* V<sub>4</sub>C<sub>3</sub> (Cmmm): r²SCAN wavelength (dip in reflectance) 400 nm, reflectance (dip in reflectance) 43 %
* Zn<sub>2</sub>Sr<sub>3</sub>Ge<sub>4</sub> (C2/m): r²SCAN wavelength (dip in reflectance) 690 nm, reflectance (dip in reflectance) 40 %
* Ti<sub>8</sub>CaS<sub>16</sub> (P-3m1): r2SCAN+rVV10 wavelength (dip in reflectance) 400 nm, reflectance (dip in reflectance) 22 %
* Sc5Se6 (C2/m): r²SCAN wavelength (dip in reflectance) 640 nm, reflectance (dip in reflectance) 8 %
* Zn<sub>2</sub>AuTa (P4mm): r²SCAN wavelength (dip in reflectance) 450 nm, reflectance (dip in reflectance) 49 %
* quaternary Heusler SnNiCoMn: r²SCAN wavelength (dip in reflectance) 500 nm, reflectance (dip in reflectance) 31 %
* PdPtTe3 (R-3): r2SCAN+rVV10 wavelength (dip in reflectance) 600 nm, reflectance (dip in reflectance) 53 %
* GaPt<sub>12</sub>Mg<sub>3</sub> (P4/mmm): r²SCAN wavelength (dip in reflectance) 650 nm, reflectance (dip in reflectance) 59 %